Calculated properties

## AuScS2 [R-3m, #166], (01-12) surface
DFT (r2SCAN) results
surface energy σ: 0.44 J/m2

## Ti3Mo4C7 [R3m], (01-12) surface
DFT (r2SCAN) results
surface energy σ: 2.92 J/m2

## Zn3BeSe4 [P-43m], (110) surface
DFT (r2SCAN) results
surface energy σ: 0.44 J/m2

## Tc2Os3C [P-6m2, #187], (10-11) surface
DFT (r2SCAN) results
surface energy σ: 3.67 J/m2

## Li5SiSb4 [C2/m, #12], (001) surface, another cut of the same face
DFT (r2SCAN) results
surface energy σ: 0.37 J/m2

## Hf3TaBe4Ge4 [P-3m1, #164], (01-14) surface
DFT (r2SCAN) results
surface energy σ: 1.46 J/m2

## MgIrSbS3 [P2_1, #4], (101) surface
r2SCAN+rVV10 results
surface energy σ: 0.86 J/m2

## half-Heusler HfNiSi, (100) surface, NM calculation
DFT (r2SCAN) results
surface energy σ: 2.38 J/m2

## Os2B [P6_3/mmc, #194], (10-11) surface
DFT (r2SCAN) results
surface energy σ: 3.30 J/m2

## W5B4C3 [P-6m2, #187], (10-10) surface
DFT (r2SCAN) results
surface energy σ: 3.68 J/m2

## wurtzite GeSi [P6_3mc, #186], (0001) surface
DFT (r2SCAN) results
remark: may be polar
surface energy σ: 1.60 J/m2

## Al2GeSe [I-42d, #122], (101) surface
DFT (r2SCAN) results
remark: may be polar
surface energy σ: 0.87 J/m2

## Ba2LuTaS6 [P2_1/c, #14], (100) surface
DFT (r2SCAN) results
surface energy σ: 0.59 J/m2

## Ta3C [Immm, #71], (013) surface
r2SCAN+rVV10 results
surface energy σ: 2.98 J/m2

## MgTa3N4 [P-3m1, #164], (01-14) surface
DFT (r2SCAN) results
surface energy σ: 1.98 J/m2

## orthorhombic CaTiO3, (100) surface
DFT (r2SCAN) results
surface energy σ: 1.15 J/m2

## MgPdAs [F-43m, #216], (210) surface
DFT (PBEsol) results
surface energy σ: 1.04 J/m2

## FePd2Be15 [P3m1, #156], (0001) surface
DFT (PBEsol) results
surface energy σ: 2.13 J/m2

## WMo3N6 [P6_3/mcm, #193], (10-13) surface
DFT (r2SCAN) results
surface energy σ: 2.32 J/m2

## Mg2Zn3Ga [P6_3/mmc, #194], (10-11) surface
DFT (r2SCAN) results
surface energy σ: 0.85 J/m2

## KMg2BiSe [P2_1/c, #14], (001) surface
r2SCAN+rVV10 results
surface energy σ: 0.51 J/m2

## Ge4TeO11 [P-1, #2], (010) surface
DFT (r2SCAN) results
surface energy σ: 0.98 J/m2

## YMgAlB6 [Pmma, #51], (210) surface
DFT (r2SCAN) results
surface energy σ: 2.09 J/m2

## Pb7Bi4Se13 [C2/m], (101) surface
r2SCAN+rVV10 results
surface energy σ: 0.47 J/m2